Relaxed structures from a DFT study of V on Si's site at the C core of the Lomer edge dislocation in SiC (F-43m)

They can include metastable forms and reference structures, such as a clean host or a free molecule. Learned potentials proposed many of the starting structures, and made any amorphous part.

The defect in the dipole's cell (C280Si279V, net moment 1 μB), relaxed in r2SCAN:
560
Lattice="15.3561 -15.482 -1.5404 15.3562 15.482 1.5401 0 0 12.3218" pbc="T T T"
Si 15.301 -13.797 -0.001
C 16.97 -12.714 -0.001
C 13.979 -12.542 -0.001
Si 15.755 -9.383 -0.001
Si 18.829 -9.438 -0.001
Si 12.741 -9.31 -0.001
Si 9.736 -9.207 -0.001
C 20.433 -8.352 -0.001
C 14.28 -8.256 -0.001
C 17.319 -8.295 -0.001
C 8.192 -8.195 -0.001
C 11.273 -8.201 -0.001
Si 6.648 -5.159 0
Si 9.725 -5.157 0
Si 12.734 -5.067 -0.001
Si 15.732 -4.984 -0.001
Si 18.821 -4.945 -0.001
Si 21.965 -4.883 -0.001
Si 25.117 -4.886 -0.001
C 8.186 -4.173 0
C 5.176 -4.057 0
C 11.195 -4.054 0
C 14.164 -3.902 -0.001
C 17.216 -3.857 -0.001
C 20.34 -3.79 -0.001
C 26.743 -3.798 -0.002
C 23.54 -3.7 -0.002
Si 7.033 -1.036 -0.001
Si 9.334 -1.036 -0.001
Si 4.167 -0.675 0
Si 12.197 -0.675 -0.001
Si 1.107 -0.579 0.003
Si 15.251 -0.581 -0.001
Si 18.357 -0.514 0
Si 28.707 -0.535 -0.01
Si 21.552 -0.366 -0.001
Si 25.515 -0.392 -0.019
C 15.041 -14.898 1.535
Si 17.124 -11.621 1.543
C 18.762 -10.556 1.54
C 12.684 -10.356 1.547
Si 8.189 -7.181 1.539
Si 11.273 -7.181 1.54
Si 14.288 -7.189 1.541
Si 17.328 -7.186 1.541
Si 20.435 -7.203 1.54
Si 23.542 -7.211 1.54
C 6.641 -6.175 1.539
C 9.734 -6.172 1.54
C 12.778 -6.113 1.54
C 15.789 -6.077 1.54
C 18.869 -6.071 1.54
C 21.987 -6.038 1.54
Si 8.184 -3.171 1.54
Si 5.246 -3.014 1.54
Si 11.122 -3.012 1.54
Si 14.04 -2.818 1.54
Si 17.097 -2.756 1.54
Si 20.257 -2.666 1.54
Si 26.818 -2.676 1.54
Si 23.542 -2.545 1.54
C 6.767 -2.046 1.54
C 9.6 -2.045 1.54
C 3.923 -1.757 1.54
C 12.444 -1.755 1.54
C 15.465 -1.668 1.54
C 18.56 -1.61 1.54
C 28.515 -1.623 1.54
C 21.772 -1.482 1.54
C 25.3 -1.494 1.54
Si 6.229 1.436 1.54
Si 10.141 1.436 1.54
Si 3.041 1.601 1.54
Si 13.33 1.598 1.54
Si 16.423 1.662 1.54
V 27.726 1.7 1.54
Si 19.45 1.758 1.54
Si 24.871 2.045 1.54
Si 22.274 2.086 1.54
C 8.186 2.409 1.54
C 4.776 2.657 1.54
C 11.597 2.655 1.54
C 14.767 2.757 1.54
C 17.824 2.829 1.54
C 20.718 3.047 1.54
C 26.422 3.071 1.54
C 23.586 3.308 1.54
Si 6.621 5.944 1.54
Si 9.753 5.943 1.54
Si 12.905 6.037 1.54
Si 15.987 6.083 1.54
Si 18.999 6.161 1.54
Si 22.009 6.272 1.54
C 8.187 7.108 1.54
C 11.299 7.125 1.54
C 14.419 7.174 1.54
C 17.458 7.215 1.54
C 20.466 7.273 1.54
Si 18.995 10.411 1.54
Si 12.908 10.528 1.539
Si 15.999 10.49 1.54
C 14.514 11.617 1.539
C 17.564 11.576 1.54
Si 14.095 -11.527 1.551
C 15.681 -10.462 1.552
Si 15.304 -13.816 3.079
C 16.963 -12.722 3.079
C 13.91 -12.647 3.075
Si 15.755 -9.381 3.087
Si 18.828 -9.438 3.081
Si 12.74 -9.307 3.085
Si 9.733 -9.203 3.082
C 20.432 -8.352 3.08
C 14.279 -8.254 3.084
C 17.319 -8.293 3.084
C 8.19 -8.193 3.08
C 11.271 -8.199 3.083
Si 6.648 -5.159 3.08
Si 9.724 -5.157 3.08
Si 12.734 -5.066 3.08
Si 15.732 -4.984 3.08
Si 18.821 -4.945 3.08
Si 21.965 -4.883 3.08
Si 25.117 -4.886 3.08
C 8.185 -4.173 3.08
C 5.176 -4.057 3.08
C 11.195 -4.054 3.08
C 14.164 -3.902 3.08
C 17.215 -3.857 3.08
C 20.34 -3.79 3.08
C 26.743 -3.798 3.081
C 23.539 -3.7 3.081
Si 7.033 -1.036 3.08
Si 9.334 -1.035 3.08
Si 4.167 -0.676 3.08
Si 12.197 -0.675 3.08
Si 1.107 -0.579 3.077
Si 15.251 -0.58 3.08
Si 18.357 -0.514 3.08
Si 28.707 -0.535 3.089
Si 21.552 -0.366 3.08
Si 25.515 -0.392 3.098
C 5.889 0.378 3.08
C 10.477 0.379 3.08
C 2.786 0.517 3.079
C 13.577 0.516 3.08
C 16.667 0.577 3.08
C 27.252 0.592 3.145
C 19.765 0.673 3.08
C 22.726 1.068 3.08
C 24.357 1.054 3.084
Si 8.186 3.576 3.08
Si 4.905 3.763 3.08
Si 11.469 3.76 3.08
Si 14.611 3.849 3.08
Si 17.663 3.917 3.08
Si 20.617 4.098 3.08
Si 26.497 4.106 3.094
Si 23.559 4.282 3.079
C 6.595 4.782 3.08
C 9.779 4.781 3.08
C 12.973 4.919 3.08
C 16.071 4.991 3.08
C 19.061 5.106 3.08
C 22.025 5.264 3.077
C 25.084 5.272 3.083
Si 11.295 8.274 3.08
Si 14.407 8.286 3.08
Si 17.446 8.284 3.08
Si 20.461 8.295 3.079
C 9.741 9.441 3.08
C 12.863 9.403 3.08
C 15.944 9.396 3.08
C 18.954 9.363 3.08
Si 14.628 12.718 3.08
Si 17.684 12.662 3.08
C 16.256 13.812 3.08
C 15.062 -14.906 4.619
Si 14.071 -11.56 4.62
Si 17.119 -11.629 4.62
C 18.757 -10.559 4.62
C 15.663 -10.484 4.62
C 12.677 -10.369 4.621
Si 8.188 -7.18 4.62
Si 11.272 -7.179 4.622
Si 14.287 -7.187 4.622
Si 17.327 -7.185 4.622
Si 20.434 -7.203 4.621
Si 23.542 -7.212 4.62
C 6.64 -6.174 4.62
C 9.733 -6.171 4.621
C 12.777 -6.111 4.621
C 15.788 -6.076 4.621
C 18.868 -6.07 4.621
C 21.987 -6.039 4.62
Si 8.184 -3.171 4.62
Si 5.247 -3.014 4.62
Si 11.122 -3.012 4.62
Si 14.04 -2.817 4.62
Si 17.097 -2.755 4.62
Si 20.257 -2.666 4.62
Si 26.822 -2.679 4.625
Si 23.54 -2.549 4.625
C 6.768 -2.046 4.62
C 9.6 -2.045 4.62
C 3.924 -1.757 4.62
C 12.444 -1.755 4.62
C 15.465 -1.667 4.62
C 18.56 -1.61 4.62
C 28.525 -1.63 4.63
C 21.772 -1.482 4.62
C 25.294 -1.505 4.631
Si 6.229 1.436 4.62
Si 10.14 1.436 4.62
Si 3.04 1.599 4.62
Si 13.329 1.598 4.62
Si 16.42 1.662 4.62
Si 19.442 1.758 4.62
Si 27.639 1.751 4.624
Si 22.258 2.085 4.62
Si 24.835 2.078 4.619
C 8.185 2.409 4.62
C 4.774 2.656 4.62
C 11.596 2.655 4.62
C 14.765 2.757 4.62
C 17.819 2.829 4.62
C 20.704 3.047 4.62
C 26.386 3.047 4.624
C 23.549 3.318 4.62
Si 6.621 5.944 4.62
Si 9.752 5.943 4.62
Si 12.904 6.037 4.62
Si 15.986 6.083 4.62
Si 18.998 6.161 4.62
Si 22.008 6.272 4.619
C 8.187 7.108 4.62
C 11.299 7.125 4.62
C 14.419 7.174 4.62
C 17.458 7.215 4.62
C 20.465 7.272 4.619
Si 18.995 10.411 4.62
Si 12.908 10.528 4.62
Si 15.998 10.49 4.62
C 14.514 11.617 4.62
C 17.564 11.576 4.62
Si 15.31 -13.819 6.16
C 16.965 -12.723 6.16
C 13.915 -12.649 6.16
Si 15.746 -9.392 6.16
Si 18.825 -9.441 6.16
Si 12.737 -9.314 6.16
Si 9.73 -9.205 6.16
C 20.43 -8.354 6.16
C 14.276 -8.258 6.16
C 17.313 -8.3 6.16
C 8.188 -8.193 6.16
C 11.27 -8.202 6.16
Si 6.648 -5.159 6.16
Si 9.724 -5.156 6.16
Si 12.733 -5.065 6.16
Si 15.732 -4.982 6.16
Si 18.822 -4.944 6.16
Si 21.964 -4.884 6.162
Si 25.118 -4.888 6.162
C 8.185 -4.173 6.16
C 5.176 -4.057 6.16
C 11.195 -4.053 6.16
C 14.164 -3.901 6.16
C 17.216 -3.856 6.16
C 20.34 -3.79 6.16
C 26.745 -3.801 6.163
C 23.539 -3.703 6.163
Si 7.034 -1.037 6.16
Si 9.335 -1.036 6.16
Si 4.172 -0.676 6.16
Si 12.197 -0.675 6.16
Si 1.12 -0.582 6.16
Si 15.251 -0.581 6.16
Si 18.356 -0.514 6.16
Si 28.73 -0.522 6.162
Si 21.552 -0.366 6.16
Si 25.531 -0.376 6.161
C 5.892 0.378 6.16
C 10.477 0.378 6.16
C 2.793 0.516 6.16
C 13.577 0.516 6.16
C 16.666 0.577 6.16
C 19.763 0.673 6.16
C 27.326 0.668 6.167
C 22.727 1.067 6.16
C 24.364 1.063 6.161
Si 8.185 3.576 6.16
Si 4.903 3.762 6.16
Si 11.468 3.76 6.16
Si 14.61 3.849 6.16
Si 17.66 3.917 6.16
Si 20.612 4.099 6.16
Si 26.479 4.101 6.163
Si 23.548 4.285 6.16
C 6.594 4.782 6.16
C 9.778 4.781 6.16
C 12.972 4.919 6.16
C 16.069 4.991 6.16
C 19.057 5.107 6.16
C 22.017 5.268 6.16
C 25.076 5.271 6.161
Si 11.295 8.274 6.16
Si 14.407 8.286 6.16
Si 17.446 8.284 6.16
Si 20.46 8.295 6.16
C 9.741 9.44 6.161
C 12.864 9.402 6.16
C 15.944 9.396 6.16
C 18.954 9.363 6.16
Si 14.634 12.714 6.163
Si 17.686 12.662 6.159
C 16.259 13.813 6.158
C 15.062 -14.906 7.701
Si 14.071 -11.56 7.701
Si 17.119 -11.629 7.7
C 18.757 -10.559 7.701
C 15.663 -10.484 7.7
C 12.677 -10.369 7.7
Si 8.188 -7.18 7.7
Si 11.272 -7.179 7.699
Si 14.287 -7.187 7.699
Si 17.327 -7.185 7.698
Si 20.434 -7.204 7.7
Si 23.541 -7.213 7.7
C 6.641 -6.174 7.701
C 9.733 -6.171 7.7
C 12.777 -6.111 7.699
C 15.788 -6.076 7.699
C 18.868 -6.071 7.699
C 21.986 -6.04 7.7
Si 8.185 -3.171 7.701
Si 5.248 -3.015 7.701
Si 11.122 -3.012 7.701
Si 14.04 -2.817 7.701
Si 17.097 -2.755 7.701
Si 20.257 -2.666 7.701
Si 26.829 -2.675 7.7
Si 23.541 -2.546 7.7
C 6.769 -2.046 7.701
C 9.601 -2.045 7.701
C 3.926 -1.757 7.701
C 12.444 -1.755 7.701
C 15.465 -1.667 7.701
C 18.56 -1.61 7.701
C 28.525 -1.619 7.7
C 21.773 -1.482 7.701
C 25.313 -1.489 7.7
Si 6.23 1.436 7.701
Si 10.14 1.436 7.701
Si 3.043 1.599 7.701
Si 13.328 1.598 7.701
Si 16.42 1.662 7.701
Si 19.441 1.758 7.701
Si 27.651 1.758 7.7
Si 22.257 2.084 7.701
Si 24.836 2.081 7.7
C 8.185 2.409 7.701
C 4.775 2.656 7.701
C 11.596 2.655 7.701
C 14.764 2.757 7.7
C 17.818 2.829 7.7
C 20.704 3.047 7.701
C 26.388 3.047 7.7
C 23.548 3.32 7.701
Si 6.62 5.944 7.7
Si 9.752 5.942 7.701
Si 12.904 6.037 7.701
Si 15.986 6.083 7.7
Si 18.996 6.161 7.7
Si 22.005 6.274 7.701
C 8.186 7.107 7.7
C 11.299 7.125 7.7
C 14.419 7.174 7.7
C 17.457 7.215 7.7
C 20.463 7.274 7.7
Si 18.996 10.41 7.7
Si 12.91 10.527 7.702
Si 16 10.488 7.701
C 14.516 11.614 7.702
C 17.565 11.576 7.7
Si 15.304 -13.816 9.242
C 16.963 -12.722 9.242
C 13.91 -12.647 9.245
Si 15.755 -9.381 9.234
Si 18.828 -9.438 9.239
Si 12.74 -9.307 9.235
Si 9.733 -9.203 9.239
C 20.432 -8.353 9.24
C 14.279 -8.254 9.237
C 17.319 -8.294 9.236
C 8.19 -8.193 9.241
C 11.271 -8.199 9.238
Si 6.648 -5.159 9.241
Si 9.725 -5.157 9.241
Si 12.734 -5.066 9.24
Si 15.732 -4.984 9.24
Si 18.821 -4.945 9.24
Si 21.964 -4.884 9.239
Si 25.118 -4.888 9.239
C 8.186 -4.173 9.241
C 5.176 -4.057 9.241
C 11.195 -4.054 9.241
C 14.164 -3.902 9.241
C 17.215 -3.857 9.241
C 20.34 -3.79 9.24
C 26.745 -3.801 9.238
C 23.539 -3.703 9.238
Si 7.035 -1.037 9.241
Si 9.335 -1.036 9.241
Si 4.173 -0.676 9.241
Si 12.197 -0.675 9.241
Si 1.12 -0.582 9.241
Si 15.251 -0.581 9.241
Si 18.356 -0.514 9.241
Si 28.73 -0.522 9.238
Si 21.552 -0.366 9.241
Si 25.531 -0.376 9.239
C 5.892 0.378 9.241
C 10.477 0.378 9.241
C 2.793 0.516 9.241
C 13.577 0.516 9.241
C 16.666 0.577 9.241
C 19.763 0.673 9.241
C 27.326 0.668 9.233
C 22.727 1.067 9.241
C 24.364 1.063 9.24
Si 8.185 3.576 9.241
Si 4.903 3.762 9.241
Si 11.468 3.76 9.241
Si 14.61 3.849 9.241
Si 17.661 3.917 9.241
Si 20.612 4.099 9.241
Si 26.479 4.101 9.238
Si 23.548 4.285 9.241
C 6.594 4.782 9.241
C 9.778 4.781 9.241
C 12.972 4.919 9.241
C 16.069 4.991 9.241
C 19.057 5.107 9.241
C 22.017 5.268 9.241
C 25.076 5.271 9.24
Si 11.296 8.272 9.241
Si 14.408 8.285 9.241
Si 17.446 8.283 9.241
Si 20.461 8.295 9.241
C 9.741 9.439 9.241
C 12.864 9.4 9.241
C 15.945 9.395 9.241
C 18.954 9.363 9.241
Si 14.634 12.718 9.241
Si 17.688 12.66 9.241
C 16.263 13.811 9.241
C 15.041 -14.898 10.786
Si 17.124 -11.621 10.778
Si 14.095 -11.527 10.77
C 18.761 -10.556 10.781
C 15.681 -10.462 10.769
C 12.684 -10.356 10.774
Si 8.189 -7.181 10.781
Si 11.273 -7.181 10.78
Si 14.288 -7.189 10.78
Si 17.328 -7.186 10.78
Si 20.435 -7.203 10.781
Si 23.542 -7.212 10.781
C 6.641 -6.175 10.781
C 9.734 -6.172 10.781
C 12.778 -6.113 10.781
C 15.789 -6.077 10.78
C 18.869 -6.071 10.78
C 21.987 -6.038 10.781
Si 8.185 -3.171 10.781
Si 5.247 -3.014 10.781
Si 11.123 -3.012 10.781
Si 14.04 -2.818 10.781
Si 17.097 -2.756 10.781
Si 20.257 -2.666 10.781
Si 26.822 -2.679 10.776
Si 23.54 -2.549 10.776
C 6.768 -2.046 10.781
C 9.601 -2.045 10.781
C 3.925 -1.757 10.781
C 12.444 -1.755 10.781
C 15.465 -1.668 10.781
C 18.56 -1.61 10.781
C 28.525 -1.63 10.77
C 21.772 -1.482 10.78
C 25.294 -1.505 10.77
Si 6.229 1.436 10.781
Si 10.14 1.436 10.781
Si 3.04 1.599 10.781
Si 13.329 1.599 10.781
Si 16.42 1.662 10.781
Si 19.442 1.758 10.781
Si 27.64 1.751 10.777
Si 22.258 2.085 10.781
Si 24.835 2.078 10.782
C 8.185 2.409 10.781
C 4.774 2.656 10.781
C 11.596 2.655 10.781
C 14.765 2.757 10.781
C 17.819 2.829 10.781
C 20.704 3.047 10.781
C 26.386 3.047 10.776
C 23.549 3.318 10.781
Si 6.621 5.944 10.781
Si 9.752 5.942 10.781
Si 12.905 6.037 10.781
Si 15.987 6.083 10.781
Si 18.998 6.161 10.782
Si 22.008 6.272 10.782
C 8.186 7.107 10.781
C 11.299 7.125 10.781
C 14.419 7.174 10.781
C 17.458 7.215 10.781
C 20.465 7.273 10.782
Si 18.996 10.411 10.782
Si 12.91 10.527 10.78
Si 16 10.488 10.78
C 14.516 11.614 10.779
C 17.565 11.576 10.782
C 5.889 0.378 12.321
C 10.477 0.378 12.321
C 2.786 0.517 12.322
C 13.577 0.516 12.321
C 16.667 0.577 12.321
C 27.253 0.592 12.256
C 19.765 0.672 12.321
C 22.726 1.068 12.321
C 24.357 1.054 12.317
Si 8.186 3.576 12.321
Si 4.905 3.763 12.321
Si 11.469 3.76 12.321
Si 14.611 3.849 12.321
Si 17.663 3.917 12.321
Si 20.617 4.098 12.321
Si 26.497 4.106 12.307
Si 23.559 4.282 12.322
C 6.595 4.782 12.321
C 9.779 4.781 12.321
C 12.973 4.919 12.321
C 16.071 4.991 12.321
C 19.061 5.106 12.322
C 22.025 5.264 12.323
C 25.084 5.272 12.318
Si 11.296 8.274 12.321
Si 14.407 8.286 12.321
Si 17.446 8.284 12.321
Si 20.461 8.295 12.322
C 9.741 9.44 12.321
C 12.864 9.402 12.321
C 15.944 9.396 12.321
C 18.955 9.363 12.322
Si 14.634 12.714 12.319
Si 17.686 12.662 12.323
C 16.259 13.813 12.323
